Calculated properties

## ZrOS [P4/nmm, No. 129], in the UOS lattice
PBEsol results
incompressibility: 85 GPa

## Mo5CoPd3Pt [Pmm2]
MACE-MPA-0 (machine-learned potential) results
incompressibility: 239 GPa

## Ta2Ga [I4/mmm, No. 139], in the Ta2Cd lattice
HSE06 results
incompressibility: 94 GPa

## TiMo [Fd-3m, No. 227]
PET-OMat-S (machine-learned potential) results
incompressibility: 165 GPa